- [Ga(C3H6NO2)(H2O)4]2+ (solvent: water), octahedral, singlet, ligand bound by 1 amine N and 1 carboxyl O; ligand, in any protonation state: L-alaninate: ωB97M-V/SMD//B3LYP-D4 with no outer waters Ga IAO atomic charge 1.37 e, intrinsic atomic orbital charge on the L-alaninate ligand -0.34 e, IAO charge per coordinated H2O (avg.) 0.24 e, IAO charge on the most positive H 0.456 e
- [Ga(NH2OH)2(H2O)4]³⁺ complex in water, octahedral, singlet, ligand bound by 2 O on N, protonated at amine N ×2; ligand, in any protonation state: hydroxylamine: ωB97M-V/SMD//B3LYP-D4 with no outer waters Ga IAO atomic charge 1.35 e, average NH2OH ligand charge (IAO) 0.34 e, IAO charge per coordinated H2O (avg.) 0.24 e, IAO charge on the most positive H 0.456 e
- Ga(C6H5O7)(OH)(H2O)2⁻ (aq), octahedral, singlet, ligand bound by 1 alcohol O and 2 carboxyl O, protonated at carboxyl O; ligand, in any protonation state: citrate: ωB97M-V/SMD//B3LYP-D4 with no outer waters Ga IAO atomic charge 1.28 e, intrinsic atomic orbital charge on the citrate ligand -2.09 e, net IAO charge on coordinated hydroxide -0.58 e, IAO charge per coordinated H2O (avg.) 0.20 e, IAO charge on the most positive H 0.440 e
- [Ga(C7H6N2)(H2O)5]³⁺ complex in water, octahedral, singlet, ligand bound by 1 ring N, protonated at ring N; ligand, in any protonation state: benzimidazole: ωB97M-V/SMD//B3LYP-D4 with no outer waters Ga IAO atomic charge 1.38 e, intrinsic atomic orbital charge on the benzimidazole ligand 0.38 e, IAO charge per coordinated H2O (avg.) 0.25 e, IAO charge on the most positive H 0.456 e
- [Ga(S2O3)(H2O)5]+ (solvent: water), octahedral, singlet, ligand bound by 1 S; ligand, in any protonation state: thiosulfate: ωB97M-V/SMD//B3LYP-D4 with no outer waters Ga IAO atomic charge 1.17 e, IAO-derived net charge of bound S2O3 -1.21 e, IAO charge per coordinated H2O (avg.) 0.21 e, IAO charge on the most positive H 0.451 e
- [Ga(H2PO2)(H2O)5]2+ (solvent: water), octahedral, singlet, ligand bound by 1 O; ligand, in any protonation state: hypophosphite: ωB97M-V/SMD//B3LYP-D4 with no outer waters Ga IAO atomic charge 1.38 e, IAO-derived net charge of bound H2PO2 -0.52 e, IAO charge per coordinated H2O (avg.) 0.23 e, IAO charge on the most positive H 0.455 e
- [Ga(H3SiO4)(OH)(H2O)4]+ (solvent: water), octahedral, singlet, ligand bound by 1 O, protonated at O ×3; ligand, in any protonation state: silicate: ωB97M-V/SMD//B3LYP-D4 with no outer waters Ga IAO atomic charge 1.33 e, IAO-derived net charge of bound H3SiO4 -0.50 e, IAO charge per coordinated H2O (avg.) 0.18 e, net IAO charge on coordinated hydroxide -0.56 e, IAO charge on the most positive H 0.443 e
- aqueous [Ga(C10H12N2O8)]⁻, distorted octahedral, singlet, ligand bound by 2 amine N and 4 carboxyl O; ligand, in any protonation state: ethylenediaminetetraacetate: ωB97M-V/SMD//B3LYP-D4 with no outer waters Ga IAO atomic charge 1.21 e, intrinsic atomic orbital charge on the ethylenediaminetetraacetate ligand -2.22 e
- aqueous [GaF6]³⁻, octahedral, singlet: ωB97M-V/SMD//B3LYP-D4 with no outer waters Ga IAO atomic charge 1.35 e, mean q_IAO per F ligand -0.73 e
- [Ga(C6H4O2)(H2O)4]+ (solvent: water), octahedral, singlet, ligand bound by 2 phenolic O; ligand, in any protonation state: catecholate: ωB97M-V/SMD//B3LYP-D4 with no outer waters Ga IAO atomic charge 1.34 e, intrinsic atomic orbital charge on the catecholate ligand -1.24 e, IAO charge per coordinated H2O (avg.) 0.23 e, IAO charge on the most positive H 0.451 e